Calculated properties

We ran r2SCAN (VASP) on C on Si's site at the quadruple Shockley stacking fault (4,4) on (0001) in SiC in P63mc (4H polytype, Zhdanov numbers counted towards the Si face, charge 0, relative to its cubic site in the bulk) (remark: not checked against measurements) and found that its site energy E_site in hexagonal (ABA) stacking at a distance of 0.9 Å from the central plane of the fault in the anion-face direction is 0.037 eV, its site energy at 1.6 Å from the fault center toward the cation face (cubic stacking) is -0.013 eV, its relative energy of the site in a cubic-stacked layer 3.5 Å from the fault centre towards the anion-terminated face is 0.016 eV, its site energy at 4.1 Å from the fault center toward the cation face (cubic stacking) is 0.010 eV and its segregation energy in a hexagonally stacked layer 14.2 Å from the fault centre towards the cation face is 0.043 eV.
When Hf substituting for Ge at the I3-type (T2) stacking fault on the (0001) plane of hexagonal Ge in No. 194 (charge q = 0, vs. the same site in the bulk crystal) is calculated with HSE06 on r2SCAN geometries (VASP) (remark: not checked against measurements), the relative energy of the site with local hexagonal stacking at a distance of 1.2 Å from the middle of the fault is 0.093 eV, the site energy at 2.1 Å from the fault center (cubic stacking) is 0.133 eV and the relative energy of the site with local hexagonal stacking at a distance of 5.3 Å from the middle of the fault is 0.079 eV.
We ran HSE06 on r2SCAN geometries (VASP) on Sc_Si at the (111) extrinsic stacking fault in cubic Si in No. 227 (charge q = -1, vs. the same site in the bulk crystal) (remark: not checked against measurements; a lower structure may be missing) and found that its site energy at 1.2 Å from the fault center (cubic stacking) is -0.052 eV and its relative energy of the site with local hexagonal stacking at a distance of 2.0 Å from the middle of the fault is -0.026 eV.